Simulation summary

AlWO4 (C2/m, #12) (partner: Ni(111)) was studied in a learned potential, on a structure that it relaxed and DFT didn't, where its MLIP work of adhesion Wad with Ni(111) (MLIP-relaxed structure, no DFT relaxation) equals 1.08 J/m2, its Wad/W_coh with Ni(111) (MLIP energies and geometry, not DFT-relaxed) equals 0.23 and its interface energy with Ni(111) from a machine-learned potential (structure relaxed with that potential, not DFT) equals 2.47 J/m2.